DFT results

Task: estimate the DFT-PBE result for MnFeCoPd [Amm2] (+3% biaxial strain in the (001) plane).
Answer: lattice parameter a 4.305 angstrom, b-axis lattice constant 6.171 angstrom, lattice constant c 8.267 angstrom, density 8.352 g/cm³, mean nearest-neighbor separation 2.530 angstrom and smallest first-neighbour distance of manganese 2.544 angstrom

Task: estimate the DFT-PBE result for AlFeV4 [P4/mcc, No. 124].
Answer: lattice parameter a 5.813 angstrom and lattice constant c 4.900 angstrom

Q: What does DFT-PBE give for NiSc3Ge3 [Pnma, No. 62]?
A: The lattice parameter a is 11.94 angstrom, the b-axis lattice constant is 4.045 angstrom and the lattice constant c is 10.30 angstrom.

Q: What does DFT-PBEsol give for YLuTa2O8 [P2] (at 4.5 GPa)?
A: The lattice parameter a is 5.032 angstrom, the b-axis lattice constant is 5.298 angstrom, the lattice constant c is 5.208 angstrom, the density is 9.068 g/cm³, the mean nearest-neighbor separation is 1.964 angstrom and the smallest first-neighbour distance of oxygen is 1.869 angstrom.